DFT results

According to DFT (PBEsol), Y2Ga4AlInN8 [#38] has an atomic volume of 13.2 Å³/atom.
According to vdW-DF, scheelite SrWO4 [I41/a] (+4.5% shear strain between [001] and [100]) (remark: doubtful) has a harmonic average of the effective mass of holes over crystal directions of 3.008 m_0.
According to PET-OMat-S (machine-learned potential), MnFeCo3PtNi2 [#10] (+3.6% biaxial strain parallel to (001)) has an elastic strain energy of 30.59 meV atom⁻¹ and a half-trace of the in-plane stress tensor (compression negative) of 10.87 GPa.
According to DFT (r2SCAN), the La-Mn-Al compound LaMnAl6 [#123] (spins antiparallel between neighbouring (100) planes) has a magnetic moment per atom of 0.00 μB per atom.
At the DFT (PBEsol) level, the V-Ru compound V3Ru2 [#12] shows an isotropic aggregate VS of 3.687 km s⁻¹ and a θD from elastic constants of 521.1 K.
According to DFT (r2SCAN), InAl3N2As2 [#160] has a N(E) within ~0.2 eV of EF of 0.080 states/eV per atom.
At the r2SCAN+rVV10 level, the titanium manganese selenide TiMn2Se6 [#164] (under 1 GPa) shows an atomic volume of 20.8 Å³/atom.
According to B1WC, Ag2PdF3Br [#38] (constrained to the K2PdF3Br lattice) has a computed energy gap of 2.09 eV.
According to DFT (PBEsol), Li2PbSnS2Se2 [#111] (P2 ordered phase, 67% dissimilar pairs) (remark: doubtful) has a harmonic average of the effective mass of holes over crystal directions of 0.602 m_0.
According to PET-OMAD-S (machine-learned potential), pyrochlore calcium pyrotantalate (uniaxial [110] strain of +1%, laterally clamped) has an elastic strain energy of 1.112 meV atom⁻¹ and a uniaxial stress (tension positive) of 2.777 GPa.
According to r2SCAN+D3(BJ), CH4N2O [#18] (under 1 GPa) has a harmonic average of the effective mass of holes over crystal directions of 3.703 m_0.
At the SevenNet-l3i5 (machine-learned potential) level, the Sr-Sc-Ag-Ga compound SrScAg2Ga2 [#164] (remark: without LO-TO splitting) shows an ω_max(Γ) of 167 cm⁻¹.
According to N12, the iron cobalt silicide FeCoSi [#62] ((010) biaxial strain, ε∥ = +2.4%, ε⊥ = 0) has a computed energy gap of 0.00 eV.
At the DSH level, the cesium lithium zirconium fluoride CsLiZrF6 [#149] (+1.5% biaxial strain parallel to (0001)) shows a computed minimum direct energy gap of 13.10 eV.
According to r2SCAN+D3(BJ), SbAlCl6 [#12] (-1% biaxial strain parallel to (010)) has an elastic strain energy of 0.430 meV atom⁻¹ and a half-trace of the in-plane stress tensor (compression negative) of -0.119 GPa.
At the DFT (r2SCAN) level, the Ti-V compound Ti5V [#38] shows a volumetric mass density of 4.839 g/cm3, an average nearest-neighbour interatomic distance of 2.761 Å, a lattice parameter a of 4.377 Å, a lattice parameter b of 3.191 Å, a cell parameter along the c axis of 14.26 Å and a mean V-site bond distance (CN = 14) of 2.965 Å.